Simulation summary

1. SiO2 (amorphous, OH coverage 4.1 nm⁻²), reaction O-H* + Si3H8 → O-SiH2(SiH3)* + SiH4 (first ligand exchange), A_cell = 1.45 nm²: RPBE//r2SCAN+rVV10 (remark: r2SCAN+rVV10 missed its lab check on barriers; one patch of a glass that a learned potential made) activation barrier (from the adsorbed state) 1.70 eV, transition-state energy (relative to the separated reactants) 2.14 eV, reverse barrier (from the adsorbed products) 2.49 eV, overall barrier (largest rise from any state to a later one, desorption included) 2.14 eV